{"formula": "cleavage of the Sc–O bond by HF in water for the Sc(OH)2(H2O)-OSc(OH)2(H2O) cluster model of Sc2O3", "case": "3 further explicit waters, etchant at 1 mol/L, a path on which the metal first binds the new group", "xc": "ωB97M-V/SMD//B3LYP-D4", "remark": "this method missed its lab check; the metal has fewer neighbors than in many solids, so may react far more easily than its film; the metal may hold too few waters; ωB97M-V's barriers on metals are below measured ones; forms with a further bridge, which can be much lower, were left out", "gas-phase electronic part of the Gibbs energy barrier at 25 °C [kJ/mol]": 36.5, "continuum solvation part of the Gibbs energy barrier at 25 °C [kJ/mol]": 3.5, "zero-point part of the Gibbs energy barrier at 25 °C [kJ/mol]": -0.7, "thermal enthalpy part of the Gibbs energy barrier at 25 °C [kJ/mol]": -4.0, "entropic (-TΔS) part of the Gibbs energy barrier at 25 °C [kJ/mol]": 7.6}
{"formula": "bare Ta(110)", "case": "ordered monolayer of the phosphonic acid C10H6F17O3P (R-PO(OH)2 → RPO3H* + ½ H2, R = 1H,1H,2H,2H-perfluorodecyl), 3.26 molecules per nm², 1 per cell", "xc": "optB88-vdW on rev-vdW-DF2 geometries", "remark": "this kind of calculation missed its lab check; such changes were mostly too negative; noisy by about 0.05 eV", "change in work function on coating [eV]": -2.16}
{"formula": "titanium monosilicide", "sg": "#62", "case": "Ti vacancy (V_{Ti}) diffusion, self-diffusion, axes b < c < a, rich limits set by the pure elements or spontaneous vacancies, ignoring other compounds", "xc": "RPBE on r2SCAN geometries", "remark": "the same calculation in r2SCAN missed its lab check; diffusion in real samples may be far faster", "activation energy of diffusion with equilibrium vacancies (Ti-rich) [eV]": 6.39, "activation energy of diffusion with equilibrium vacancies (Si-rich) [eV]": 4.91}
{"formula": "oxygen vacancy near the HfSiO4/Si(001) interface", "case": "7.4 Å into the amorphous HfSiO4 from interface 2, the lower (001) face of Si against HfSiO4, at a site bonded to 1 Hf + 1 Si", "xc": "HSE", "remark": "one site in one model; not converged with the cell's size; a lower structure may be missing; this method missed its lab check", "transition level above valence band of Si (+2/0) [eV]": 0.29, "transition level below conduction band of Si (+2/0) [eV]": 0.84, "transition level above valence band of amorphous HfSiO4 (+2/0) [eV]": 3.43, "transition level below conduction band of amorphous HfSiO4 (+2/0) [eV]": 2.47}